First-principles data

Ba2SnSbO6 (P4/mmm) by r2SCAN+rVV10 → width of the clear window above the lowest plasmon 2.62 eV, width of the hyperbolic range of photon energy 1.40 eV, chroma C* 15, lightness L* 48, redness a* -13, yellowness b* 7
Si₁₉As₆H₆F₄ (P3) by r2SCAN meta-GGA → shear modulus 29 GPa, Young's modulus 70 GPa
K₂Na₂ScIn₃O₈ (R-3m) by r2SCAN meta-GGA → density 5.03 g/cm³, energy above competing phases 22 meV/atom, cohesive energy 4.50 eV/atom
LuCuZnAs₂ (lutetium copper zinc arsenide) (Pnma), (201) surface by r2SCAN meta-GGA → surface energy 0.71 J/m²
cadmium metatitanate (R3c) by r2SCAN meta-GGA → shear modulus 67 GPa, Young's modulus 176 GPa; vs expt.: CdTiO3 (perovskite, Pnma): shear modulus = 98 GPa (isotropic aggregate value)
Sc₃HfN₄ (scandium hafnium nitride) (I4/mmm) by r2SCAN, from the Fermi surface → mean plasma frequency 5.10 eV
defect chalcopyrite magnesium gallium selenide by r2SCAN+rVV10 → density 4.53 g/cm³, energy above competing phases -8 meV/atom, cohesive energy 3.59 eV/atom
Sc₂WO₆ (scandium tungsten oxide) (P4₂/mnm) by r2SCAN meta-GGA → bulk modulus 201 GPa
Lu₃BS₆ (Cmc2₁), gap: HSE06 by MPB, on r2SCAN+D3 with the gap of HSE06 → shortest wavelength at which a waveguide's dispersion is anomalous 667 nm
Fe-Co-Sn compound Fe₄Co₃Sn (R-3m) by r2SCAN meta-GGA → largest atomic moment 3.06 μB, magnetisation 1.99 T, size of the spin polarisation at Fermi level 65 %, lead of parallel spins over the best other order 33 meV per magnetic atom
scandium oxide bromide (Pnma) by r2SCAN+rVV10 → magnetic moment 0.00 μB per atom
WMoO₄ (tungsten molybdenum oxide) (Cmmm), temperature: 300 by Boltzmann equation in r2SCAN+U (remark: without scattering by spins) → mean lattice thermal conductivity in r2SCAN+U at 300 K 40.5 W/(m K), lattice thermal conductivity in its worst direction at 300 K by the Boltzmann equation in r2SCAN+U 25.39 W/(m K), ratio of the best direction's lattice thermal conductivity to the worst's at 300 K by the Boltzmann equation in r2SCAN+U 2.68